Simulation summary

ωB97M-V//ωB97X-D3(BJ) predicts that MoCl5 + HN(CH3)2 → Mo(N(CH3)2)Cl4 + HCl (protonolysis, gas phase) (remark: this method missed its lab check on transition metals' reaction enthalpies) has a 298 K reaction enthalpy of -43.7 kJ mol⁻¹, a reaction Gibbs energy ΔrG at 100 °C and 1 bar of -38.7 kJ mol⁻¹, a reaction Gibbs energy ΔrG at 200 °C and 1 bar of -36.7 kJ mol⁻¹, a reaction Gibbs energy ΔrG at 300 °C and 1 bar of -34.8 kJ mol⁻¹ and a reaction Gibbs energy ΔrG at 400 °C and 1 bar of -32.9 kJ mol⁻¹.

r2SCAN-D4//ωB97X-D3(BJ) gives the gas-phase reaction Hf(MeCp)2(CH3)2 + cyclo[CH2SiH2CH2SiH2] → Hf(CH2SiH2CH2SiH2CH3)(MeCp)2(CH3) (second reactant: a molecular model of a carbosilane ring of two Si; surface modeled: a low-k organosilicate) (remark: not checked against measurements) a 298 K reaction enthalpy of -105.8 kJ mol⁻¹.